Calculated properties

With HSE06, we obtain for Ba2FeV2O8(OH) (P21/m) a calculated minimum direct band gap of 3.96 eV. With r2SCAN+rVV10, we obtain for SnMnAg2Se4 (Pmn21) a band-gap shift per unit pressure of 24.9 meV/GPa, a calculated volume deformation potential of the band gap a_V of -1.23 eV, a calculated derivative of the smallest direct gap with respect to ln V of -1.23 eV, a relative change in magnetic moment per unit volumetric strain, (dM/M)/(dV/V) of 0.09 and a modulus of hydrostatic compression of 49.3 GPa. Calculations on NbSrLi2F8 (I-4) with r2SCAN yield a mean Bader basin volume V_Bader of Li of 3.2 Å^3, a mean Bader basin volume V_Bader of Sr of 15.4 Å^3, a mean Bader basin volume V_Bader of Nb of 9.8 Å^3 and a mean Bader basin volume V_Bader of F of 14.0 Å^3. Calculations on ZnSr2O3 (C2/c) with r2SCAN yield an effective electron mass in the b direction of 0.37 m_e, an electron mass in a direction 17° away from the perpendicular to the b–c plane of 0.37 m_e and an electron effective mass at 17° from the c axis of 0.43 m_e.